Simulation summary

According to DFT-PBEsol, TiZrHf₂N₄ (space group #139) has a density of states N(E) averaged over approximately EF ± 0.2 eV of 0.356 states/eV per atom, a G_VRH of 169.7 GPa, a Hill-averaged Young's modulus of 423.7 GPa, a C11 of 610.7 GPa, a C12 of 116.6 GPa and a C13 of 114.8 GPa.
According to DFT-PBEsol, AlRu₂Si (space group #123) (1:1 superlattice) has a formation enthalpy of -0.7 eV atom⁻¹.
At the DFT (r2SCAN) level, MoTiSiC (space group #186) shows a density of states N(E) averaged over approximately EF ± 0.2 eV of 0.326 states/eV per atom.
At the vdW-DF-C09 level, BAlP₂ (space group #115) shows a calculated Eg (direct) of 0.654 eV.